Crystal & Space group & System & Functional & Remark & Result \\
\hline
tantalum & Im$\bar{3}$m & Ga diffusing by the vacancy mechanism, Ta-site substitutional–vacancy pair, vacancy also on the Ta site & optB86b-vdW on r²SCAN geometries & the same calculation in r2SCAN missed its lab check on differences between solutes & activation energy for diffusion including vacancy formation, thermal equilibrium vacancies 3.64 eV; activation energy of diffusion at a fixed vacancy concentration 0.45 eV \\
CHC(C)OH* → CHC(C)O* + H* on Ir(100) & - & - & RPBE//rev-vdW-DF2 & - & reaction barrier measured from the adsorbed reactant 1.38 eV \\
the reaction Mo(NH2)(PF3)2* → Mo(NH2)(PF3)* + PF3* on Mo/N-terminated β-Mo2N(001) & - & - & harmonic transition-state theory on RPBE//rev-vdW-DF2 & an earlier saddle may be higher; only an estimate, as no saddle converged & log10 of the forward rate coefficient in s⁻¹ at 200 °C 13.0; log10 of the forward rate coefficient in s⁻¹ at 300 °C 13.1; log10 of the forward rate coefficient in s⁻¹ at 400 °C 13.1; log10(k$_{rev}$/s⁻¹) at 300 °C, per site at unit coverages 10.0 \\
hydroxylated monoclinic HfO$_{2}$($\bar{1}$11) with terminal and bridging OH densities of 2.3 and 2.3 nm⁻² respectively & - & band of the symmetric Mo-O stretch of O bonded to Hf and Mo (one mode per cell) at the reacting site after the step O-H* + MoO2Cl2 → O-MoO2Cl* + HCl, cell area 1.3 nm² & r²SCAN+rVV10 & the product may have lower forms & average length of the bonds undergoing the stretching vibration 1.762 Å; k$_{∥}$ (Cartesian, interatomic, along the bond) 33.3 eV/Å² \\
SiO$_{2}$ on the polar planes of GaN & - & Si atom (bonded to 3 O at 1.63 to 1.65 Å and 1 Si at 2.36 Å; 1.5 Å from the defect's centre; 4.3 Å into the amorphous SiO2 from the interface at the N face (000-1) of GaN) at an O vacancy (charge 0; 4.1 Å into the amorphous SiO2 from the interface at the N face (000-1) of GaN) in a stack & HSE & one small model of the interface & ground-state intrinsic atomic orbital charge q$_{IAO}$ of Si 1.39 e \\
amorphous In-Ga-Zn oxide (In:Ga:Zn = 5:1:6) & - & O atom (of a hydroxyl; neighbours In at 2.09 Å (which has 6 O), Zn at 2.12 Å (4 O), In at 2.34 Å (5 O); H at 0.975 Å; 0.98 Å from the defect) at interstitial H (charge -1; as a hydroxyl; nearest metals Zn at 2.4 Å, In at 2.4 Å, Zn at 2.4 Å, In at 2.5 Å and Zn at 2.9 Å) & HSE06 on r²SCAN geometries & such values missed their lab check; a learned potential made the glass; the structure isn't a minimum in HSE06; it may ionize in a larger cell; metals trap two of the electrons, and in HSE06 such forms are almost never as stable as charge +1 & nuclear quadrupole coupling constant C_Q of ¹⁷O -5.42 MHz; EFG tensor asymmetry 0.55 \\
thermal atomic layer deposition of W on W(110) using WOCl$_{4}$ and 1,3-cyclohexadiene & - & doses: 10 Pa for 2 s then 100 Pa for 10 s, with 5 s purges, chd: 1,3-cyclohexadiene & a mean-field microkinetic model on rev-vdW-DF2 (worse than guessing on published processes) & this model missed its lab check; no growth of W, with solid WCl2 favoured; that may be false, as this functional puts deposition too far uphill & net number of W atoms deposited per unit area per cycle at 100 °C 0.00 atoms/nm² \\
reaction in water of the HF$_{2}$⁻ anion with the silicon nitride model compound SiF$_{3}$-N(SiH$_{3}$)$_{2}$ to break the Si–N bond & - & 6 additional explicit water molecules, 1 M etchant, associative mechanism & ωB97M-V/C-PCM//B3LYP-D4 & this method missed its lab check & TS4 Gibbs energy ΔG referenced to the separate reactants at 25 °C (Si–N bond rupture) -44.6 kJ mol⁻¹; Gibbs free energy change from the separated reactants to the product complex at 25 °C -55.7 kJ mol⁻¹ \\
h-boron nitride & P6$_{3}$/mmc & (C$_\text{B}$ + Si$_\text{B}$) complex, at the measured lattice, charge +1, spin 1/2, about C1 symmetry, nucleus: N with 2 B at 1.43 to 1.44 Å and 1 Si at 1.68 Å, 1.68 Å from the atom with the most spin & r²SCAN on HSE06 geometries & - & ¹⁴N nuclear quadrupole coupling constant -1.31 MHz; Voronoi spin population of the atom 0.068 electrons \\
a free-standing (110) film of 2 cation layers cut from tetragonal (P42/nmc) Hf0.5Zr0.5O2 & - & indexed on a 3.6 × 3.6 × 5.2 Å cell, Hf and Zr in alternate planes, in-plane lattice relaxed, with areas as cut, bare & r²SCAN on r²SCAN+rVV10 geometries & not checked against measurements & E(parent bulk) − E(monoclinic P21/c bulk) 114.1 meV per cation \\
plasma-free (thermal) ALD of Mo on Mo(111) (pulse order: CpMo(CO)2(π-allyl), O$_{3}$, H$_{2}$) & - & doses: 10 Pa for 2 s then 100 Pa for 10 s then 100 Pa for 10 s, with 5 s purges & a mean-field microkinetic model on RPBE//rev-vdW-DF2 (worse than guessing on published processes) & this model missed its lab check; the precursor already loosens a ligand as it lands; the model has no sink for the precursor's carbon, so any that stays limits growth; no sign that the precursor is stable; saturation is unsure, as dense layers rebuild the surface; near this end, the outcome rests on a by-product's vapour pressure, which is very unsure; near this end, the cycles swing, perhaps falsely, and their mean is taken; near this end, etching may be this functional's error & high-temperature end of the ALD window for a scan from 50 to 400 °C 325 °C \\
C on O's site with added H near the interface of amorphous HfO2 on amorphous In3GaZn2O8 & - & 6.4 Å into the amorphous In3GaZn2O8 from interface 2 & HSE & one site in one model; includes a wider rearrangement of the stack; not checked against measurements & binding energy of H relative to a free H atom (positive if bound), charge state +4 before and after binding 0.73 eV \\
reaction of Sn(CH$_{3}$O)$_{2}$(CH$_{3}$)$_{2}$ with CH$_{3}$OH to form Sn(CH$_{3}$O)$_{3}$(CH$_{3}$) and CH$_{4}$ in the gas phase & - & - & transition-state theory with Eckart tunneling on r²SCAN-D4//ωB97X-D3(BJ) & the same calculation in ωB97M-V missed its lab check on rates & log10 of the high-pressure-limit rate constant (cm³ molecule⁻¹ s⁻¹) at 100 °C -28.5; log10 of the high-pressure-limit rate constant (cm³ molecule⁻¹ s⁻¹) at 200 °C -25.7; log10 of the high-pressure-limit rate constant (cm³ molecule⁻¹ s⁻¹) at 300 °C -23.7; log10 of the high-pressure-limit rate constant (cm³ molecule⁻¹ s⁻¹) at 400 °C -22.3 \\
reaction Ni(CH3CH(CH2)NC(CH3)NCH(CH3)CH3)(iPr-amd)* → Ni(iPr-amd)* + CH3CH(CH2)NC(CH3)NCH(CH3)CH3* on Ni/Si-terminated NiSi(010) (axes b < a < c) & - & iPr-amd: N,N'-diisopropylacetamidinate & optB88-vdW//rev-vdW-DF2 & this method puts whole depositions too far uphill; the surface itself rearranges & energy of reaction with all species adsorbed separately -1.60 eV \\
Ta–O bond-breaking reaction of TaO(OH)$_{2}$-OTaO(OH)$_{2}$ (Ta$_{2}$O$_{5}$ cluster model) in water with NH$_{2}$OH as the O-nucleophile & - & microsolvated by 3 extra waters, 1 mol/L etchant, metal binds the entering ligand first & LC-ωPBE-D3(BJ)/SMD//B3LYP-D4 & this method missed its lab check; the change with temperature is unreliable; the metal has fewer neighbors than in many solids, so may react far more easily than its film; the metal may hold too few waters; ωB97M-V's barriers on metals are below measured ones; forms with a further bridge, which can be much lower, were left out & log10 k (Eyring, per bond, k in s⁻¹, 80 °C, 1 M etchant) 3.3 \\
hafnium carbide & Fm$\bar{3}$m & Ir diffusing by the vacancy mechanism, Hf-site substitutional–vacancy pair, vacancy also on the Hf site & PBEsol on r²SCAN geometries & not checked against measurements & impurity–vacancy binding energy (positive if attractive) 1.38 eV \\
AlH(CH$_{3}$)$_{2}$ adsorbed on the mixed aluminum/rhodium-terminated (110) face of RhAl already covered with 3.0 CH$_{2}$CHCH$_{2}$ species per square nanometer & - & surface cell area 1.01 nm² & optB88-vdW//rev-vdW-DF2 & the same calculation in rev-vdW-DF2 missed its lab check on clean surfaces; a bond is so stretched that an adsorbate may be little more than its pieces & change in E$_{ads}$ with respect to the pristine surface (positive = less strongly bound) 0.02 eV \\
Fe_4 cluster on the clean GaN(10$\bar{1}$0) surface & - & lowest-energy 2D structure, lying flat & r²SCAN+rVV10 & the flat form isn't level & closest Fe···Fe contact within the cluster 2.32 Å; shortest bond length to surface N 1.90 Å; Bader charge transfer from the cluster to the support (positive when the cluster loses electrons) 1.49 e; total Hirshfeld spin moment of the cluster 6.7 μ_B; adhesion energy relative to the free cluster frozen in its supported geometry (positive = bound) 8.26 eV \\
amorphous 2:1:3 indium-gallium-zinc oxide & - & O atom (bonded to 1 In and 3 Zn; to 1 In and 2 Zn without the defect; 3.05 Å from the defect) at interstitial H (charge -1; as H on metal; nearest metals Zn at 1.5 Å, Zn at 1.8 Å, Zn at 1.9 Å, Zn at 2.9 Å and Zn at 3.4 Å) & r²SCAN & such values missed their lab check; a learned potential made the glass; usually not the lowest form at this charge; includes a lasting rearrangement of the glass & nuclear quadrupole coupling constant C_Q of ¹⁷O 3.21 MHz; EFG tensor asymmetry 0.66 \\
Ga vacancy with added 3 H near the interface of Al$_{2}$O$_{3}$ on GaN(0001) & - & 0.8 Å deep in GaN, interface 1, Ga-face (0001) GaN/Al$_{2}$O$_{3}$ & HISS & one site in one model; the defect moves or rebonds away from this site; includes a wider rearrangement of the stack; an unsure charge correction; not checked against measurements & energy of reaction for passivation, with the atomic chemical potential fixed by H$_{2}$ molecules and E$_{F}$ at the centre of the GaN band gap (negative if energy is released) -7.13 eV \\
amorphous Ga-Zn oxide (Ga:Zn = 1:5) & - & H atom (of a hydroxyl; nearest O at 0.965 and 2.69 Å; its O has Zn at 2.05 Å (which has 4 O), Zn at 2.13 Å (4 O), Zn at 2.47 Å (5 O)) at interstitial H (charge -1; as a hydroxyl; nearest metals Zn at 2.4 Å, Zn at 2.6 Å, Zn at 2.7 Å, Zn at 2.7 Å and Zn at 2.7 Å) & r²SCAN & such values missed their lab check, which had only other elements; a learned potential made the glass; metals trap two of the electrons, and in HSE06 such forms are almost never as stable as charge +1; includes a lasting rearrangement of the glass & ²H QCC (C_Q) 0.308 MHz; EFG tensor asymmetry 0.02 \\
N vacancy near the heterointerface of Al$_{0.5}$Ga$_{0.5}$N grown pseudomorphically on GaN(0001) & - & 0.9 Å into GaN from interface 2, N-face GaN (000$\bar{1}$) / Al$_{0.5}$Ga$_{0.5}$N, mixed 1 Al, 3 Ga coordination & r²SCAN & one site in one model; one charge is only metastable; the same calculation in HSE06 missed its lab check & E$_{t}$ − E$_{v}$ (+3/+1), GaN -0.02 eV; E$_{t}$ − E$_{v}$ (+2/+1), GaN -0.08 eV; E$_{t}$ − E$_{v}$ (+1/0), GaN 2.54 eV; E$_{t}$ − E$_{v}$ (0/-1), GaN 2.80 eV \\
amorphous-phase Zr$_{2}$Al$_{2}$O$_{7}$ & - & reaction Zr-O + NH3 → Zr-NH2 + H-O of one molecule with one Zr-O bond, attack at the Zr of one ZrO7 unit, on a typical 2.02 Å bond whose leaving O is linked to 1 Al and 2 Zr at 106° and 121° to it & transition-state theory on r²SCAN+rVV10 & not checked against measurements; a learned potential made the glass; other bonds change too; may be several orders of magnitude too high; the search is unsure in glasses with a metal; the attacked bond doesn't fully break; includes a lasting rearrangement of the glass; no tunnelling or back reaction & log10 of the reaction rate per bond in s⁻¹ at 25 °C, in equilibrium with the gas at 1 bar -50.6 \\
ZrO$_{2}$:Be (Pca2₁, 3.12% cation-site substitution, 1.56% of O sites vacant for charge balance) & - & (111)-oriented film at -2% epitaxial strain, biaxial, one Zr$_{31}$BeO$_{63}$ special quasirandom structure, uniform switching through the Pbcm phase, oxygen ions passing through the cation planes & GGA-PBEsol & the same calculation in r2SCAN+rVV10 missed its lab check; real films switch at far lower fields & homogeneous-switching coercive field from the path's steepest slope, forward 18.9 MV/cm; E$_{c}$,int from the path's maximum slope, backward direction 11.8 MV/cm \\
(Pb, F) co-doped anatase TiO$_{2}$ (1 Pb_Ti + 2 F_O in 16 f.u.) & - & minimum-energy configuration among those examined, no residual stress, sp. gr. P$\bar{4}$m2 & HSE06 on r²SCAN+rVV10 geometries & not checked against measurements & theoretical E$_{gap}$ 2.9 eV \\
fluorinated β-Ga2O3(010), with 2.9 terminal F and 8.7 bridging F per nm² & - & Cl atom (in Cl3Hf; bonded to Hf; one of 2 alike) of reacted HfCl4 (split into Cl3Hf (on F and Ga) and Cl (on Ga)), coverage 0.73 per nm² & r²SCAN ΔSCF on r²SCAN+rVV10 geometries & not checked against measurements; the surface is metastable, as it has a lower form; other products may be lower & Cl 2p3/2 binding energy shift relative to Cl bonded to Hf in gas-phase HfCl$_{4}$ -1.02 eV; Cl 2p3/2 binding-energy shift excluding final-state relaxation, relative to Cl bound to Hf in gaseous HfCl$_{4}$ -0.11 eV; final-state term of ΔBE(Cl 2p3/2) vs. gas-phase HfCl$_{4}$ (reference Cl bonded to Hf) -0.91 eV \\
Ta(NtBu)(NEt2)3 adsorbed on bare AlN(10-10) & - & coverage 0.59 × 10¹⁴ cm⁻², molecular state & r²SCAN+rVV10 & partly dissociated, with a bond stretched by over 18% & surface distortion energy 0.95 eV; molecular deformation energy on adsorption 3.85 eV; E$_{int}$ between the deformed adsorbate and surface -9.37 eV; non-local van der Waals contribution to the adsorption energy -1.38 eV \\
anatase-structured TiO$_{2}$–GeO$_{2}$ ordered as a (100) superlattice & - & 3 and 1 cation planes in turn, stress-free, space group Pmma, the ideal anatase cell's axes, single domain at 0 K and fixed strain & r²SCAN+rVV10 with PBEsol's Born charges and ε∞ & this method missed its lab check & out-of-plane dielectric constant between fields of ±1 MV/cm 31.9; P(1 MV/cm) − P(0) normal to the layers 2.74 μC/cm²; W$_{st}$ (1 MV/cm, E ⊥ layers) 1.37 J/cm³ \\
iridium monosilicide & Pnma & Rh diffusing by the vacancy mechanism, at an Ir lattice site with a paired Ir vacancy, cell axes ordered b < a < c & PBEsol on r²SCAN geometries & the same calculation in r2SCAN missed its lab check; an upper bound & activation energy of diffusion at a fixed vacancy concentration 2.91 eV \\
polar Pca2_1 Hf$_{0.5}$Zr$_{0.5}$O$_{2}$(001) slab between the Ti faces of two TiN(111) electrodes shorted together & - & 8 cation planes thick, ordered alloy, rock-salt TiN strained to fit the film, abrupt single-domain model, polarization counted from cubic fluorite, with 1/2 O removed and 1/2 F added for each outermost cation at its top interface, polarized toward the top interface & LDA on r²SCAN+rVV10 geometries & not checked against measurements; the reference film became distorted at an interface; includes any change in the interface's reconstruction & energy change from the stoichiometric interface (relative to O2 and F2 at 0 K, uncorrected) 0.90 eV per O replaced \\
initially bare Ge(100), with buckled dimers (p(2×2)), then modified (added Br: 1.6 per nm²) & - & recoil ejection of Br from the surface, kick along the outward normal to the Br atom, which has 1 Br-Ge bond to the surface and is outermost, 1.28 nm² cell at 0 K, one trajectory after a recoil of 3.845 eV & r²SCAN molecular dynamics & - & out-of-plane kinetic energy of the bromine atom at 17.36 fs 3.16 eV; out-of-plane kinetic energy of the bromine atom at 38.43 fs 2.16 eV; out-of-plane kinetic energy of the bromine atom at 64.27 fs 1.36 eV; out-of-plane kinetic energy of the bromine atom at 91.04 fs 0.86 eV; out-of-plane kinetic energy of the bromine atom at 133.04 fs 0.57 eV \\
a-C:H with 36 at.% H (modeled as C$_{96}$H$_{54}$) & - & reaction C=C + HCl → C(Cl)-CH of one molecule with one C=C bond, 1.36 Å C=C, a typical choice, attacked end bonded to 3 C, other end bonded to 3 C lying at 117° and 117° to the bond & r²SCAN on r²SCAN+rVV10 geometries & the same calculation in r2SCAN+rVV10 missed its lab check on reaction energies; the glass is a bond-switching model & energy change on reaction, starting from the free gas and the gas-free glass (negative when favoured) 1.59 eV \\